Within r2SCAN+rVV10, tetragonal (P42/nmc) HfO2 with Se on 3.12% of the anion sites (stress-free, Hf32O62Se2 cell) (remark: the tetragonal cell is distorted, and is tetragonal only on average) is found to have an average dynamical charge of Hf, Born (transverse) of 5.21 e, an average dynamical charge of O, Born (transverse) of -2.63 e and an average dynamical charge of Se, Born (transverse) of -1.64 e.